Computed values

We ran DD-RSH-CAM on the point defect Y_In in bixbyite In2O3 (substitutional on Wyckoff letter d (multiplicity 24), surrounded by 6 oxygen atoms averaging 2.19 Å away) (remark: this charge state isn't settled) and found that its d_min(Y–O), q = +2 is 2.18 Å, its distance of the Y atom from the lattice site, charge +2 is 0.20 Å, its d_min(Y–O), q = 0 is 2.20 Å and its distance of the Y atom from the lattice site, charge 0 is 0.02 Å. When the point defect Y_Zr in ZrHfO4 in #2 (alloy with an ordered atomic arrangement) is calculated with r2SCAN, the d_min(Y–O), q = 0 is 2.17 Å and the distance of the Y atom from the lattice site, charge 0 is 0.12 Å. We ran r2SCAN on Y on Hf's site in HfSiO4 in I41/amd and found that its d_min(Y–O), q = 0 is 2.15 Å, its distance of the Y atom from the lattice site, charge 0 is 0.09 Å, its d_min(Y–O), q = -1 is 2.22 Å and its distance of the Y atom from the lattice site, charge -1 is 0.00 Å. We ran HSE06 on the point defect Y_Pb in TiZrPb2O6 in #160 (3a site, CN = 9 (O), d_avg = 2.77 Å) (remark: this charge state isn't settled) and found that its d_min(Y–O), q = +1 is 2.23 Å, its distance of the Y atom from the lattice site, charge +1 is 0.35 Å, its d_min(Y–O), q = 0 is 2.29 Å and its distance of the Y atom from the lattice site, charge 0 is 0.11 Å. When the point defect Y_Sn in rutile SnO2 is calculated with DD-RSH-CAM, the d_min(Y–O), q = +1 is 2.09 Å, the distance of the Y atom from the lattice site, charge +1 is 0.38 Å, the d_min(Y–O), q = 0 is 2.13 Å, the distance of the Y atom from the lattice site, charge 0 is 0.17 Å, the d_min(Y–O), q = -1 is 2.20 Å and the distance of the Y atom from the lattice site, charge -1 is 0.00 Å. When the point defect Y_Zr in monoclinic ZrO2 is calculated with r2SCAN (remark: this charge state isn't settled), the d_min(Y–O), q = +1 is 2.17 Å and the distance of the Y atom from the lattice site, charge +1 is 0.18 Å.